Calculations on PuCuFrTe₃ in #63 with r²SCAN+rVV10 yield an avg. Bader vol. (Fr) of 43.2 Å3, an avg. Bader vol. (Cu) of 16.5 Å3, an avg. Bader vol. (Pu) of 21.6 Å3 and an avg. Bader vol. (Te) of 43.9 Å3. Calculations on CsFeS₂O₈ in #147 with r²SCAN+U yield an avg. Bader vol. (Cs) of 36.1 Å3, an avg. Bader vol. (Fe) of 7.5 Å3, an avg. Bader vol. (S) of 3.5 Å3 and an avg. Bader vol. (O) of 15.8 Å3. With r²SCAN+rVV10, we obtain for C₁₄H₂₀MnN₂O₁₀ in #2 an avg. Bader vol. (N) of 11.0 Å3, an avg. Bader vol. (H) of 3.9 Å3, an avg. Bader vol. (Mn) of 10.0 Å3, an avg. Bader vol. (C) of 8.9 Å3 and an avg. Bader vol. (O) of 16.5 Å3. Calculations on Ti4FeIr3 in I4/mmm with r2SCAN yield an avg. Bader vol. (Ti) of 9.1 Å3, an avg. Bader vol. (Fe) of 14.3 Å3 and an avg. Bader vol. (Ir) of 22.0 Å3. With r2SCAN, we obtain for NiAs2 in Pbca an avg. Bader vol. (Ni) of 11.6 Å3 and an avg. Bader vol. (As) of 18.2 Å3. Calculations on Mo2Ga4Al3 in C2/m with r2SCAN yield an avg. Bader vol. (Mo) of 20.5 Å3, an avg. Bader vol. (Ga) of 16.0 Å3 and an avg. Bader vol. (Al) of 9.8 Å3. Calculations on La₅Si₂C₂ in #55 with r2SCAN yield an avg. Bader vol. (La) of 25.3 Å3, an avg. Bader vol. (Si) of 35.2 Å3 and an avg. Bader vol. (C) of 16.1 Å3. Calculations on PdNi₆Ti in #123 with r2SCAN yield an avg. Bader vol. (Ti) of 8.9 Å3, an avg. Bader vol. (Ni) of 11.5 Å3 and an avg. Bader vol. (Pd) of 14.5 Å3.